With r²SCAN+rVV10, we obtain for Tl2CdBr4 (Pbam) a F_vib(50 K) of 11 meV atom⁻¹, a F_vib(100 K) of 0.0 meV atom⁻¹, a F_vib(200 K) of -38 meV atom⁻¹, a F_vib(298 K) of -88 meV atom⁻¹, a F_vib(600 K) of -285 meV atom⁻¹ and a F_vib(1000 K) of -608 meV atom⁻¹.
Calculations on ordered Cs₀.₅Li₀.₅Cl (C2/c) with r²SCAN+rVV10 yield a percent change in lattice parameter a per 1% change in volume of 0.28, a percent change in lattice parameter b per 1% change in volume of 0.51 and a percentage change in lattice constant c for a volume change of 1% of 0.22.
With r2SCAN, we obtain for Ba₂B₂O₅ (barium pyroborate) (P2₁/c) (remark: without LO-TO splitting) a highest-frequency Γ mode without LO–TO splitting of 1364 cm^-1.
Calculations on Cs₆K₃AlSb₄ (P6₃/mmc) (at 300 K) with r²SCAN+rVV10 yield a third-order force as a percentage of the second-order force for classical thermal displacements of 27, a percentage share of four-phonon interactions in the scattering of heat-conducting phonons of 15 and a coherence contribution to lattice thermal conductivity in percent of 21.
Calculations on CuPN₂ (I-42d) (at 600 K) with r2SCAN yield a third-order force as a percentage of the second-order force for classical thermal displacements of 20, a percentage share of four-phonon interactions in the scattering of heat-conducting phonons of 27 and a coherence contribution to lattice thermal conductivity in percent of 8.
With HSE06+SOC, we obtain for electrons in the conduction band of LiY(BH₄)₄ (lithium yttrium borohydride) (P-42m) a thermoelectric power at 300 K and a carrier density of 1e+18 cm⁻³ of -669 μV K⁻¹, a thermoelectric power at 300 K and a carrier density of 1e+19 cm⁻³ of -471 μV K⁻¹, a thermoelectric power at 300 K and a carrier density of 1e+20 cm⁻³ of -275 μV K⁻¹ and a thermoelectric power at 300 K and a carrier density of 1e+21 cm⁻³ of -94 μV K⁻¹.
Calculations on Sr₃WO₆ (tristrontium tungstate) (R-3) (at 300 K) with r2SCAN yield a lattice contribution to the thermal conductivity along a within one grain of size 100 nm of 3.3 W/mK, a b-axis lattice thermal conductivity of a single 100 nm grain of 3.3 W/mK and an intragrain lattice thermal conductivity along c for a grain size of 100 nm of 2.8 W/mK.
With r2SCAN, we obtain for RbSmP₄O₁₂ (C2/c) a Rb phonon band center of 73 cm^-1, a Sm phonon band center of 139 cm^-1, a P phonon band center of 641 cm^-1 and an O phonon band center of 525 cm^-1.
Calculations on Ba 3d core-level photoemission in BaSr₃Ti₄O₁₂ (I4mm) (reference: barium, in space group 229) with r2SCAN yield a BE relative to the VBM of 777.12 eV, a core-level binding energy shift of -3.38 eV, an initial-state contribution to the core-level shift of -5.09 eV and a screening contribution to the core-level shift of 1.71 eV.
Calculations on Y₂BiIrO₈ (Cmmm) with r2SCAN yield a per-axis rms displacement of Y atoms from equilibrium at 0 K of 0.036 Å, a per-axis rms displacement of Bi atoms from equilibrium at 0 K of 0.028 Å, a per-axis rms displacement of Ir atoms from equilibrium at 0 K of 0.025 Å and a per-axis rms displacement of O atoms from equilibrium at 0 K of 0.058 Å.
With r²SCAN+SOC, we obtain for free holes in BiAlTeO₆ (P312) a peak τ-scaled power factor σS²/τ at 300 K of 9.7 ×10¹⁰ W/(m K² s), a peak τ-scaled power factor σS²/τ at 600 K of 34 ×10¹⁰ W/(m K² s) and a peak τ-scaled power factor σS²/τ at 900 K of 59 ×10¹⁰ W/(m K² s).
Calculations on VO(S₂O₇)(SO₄) (P-1) with r²SCAN+rVV10 (remark: may be too low, without LO-TO splitting) yield a frequency of the highest phonon mode of 1317 cm^-1.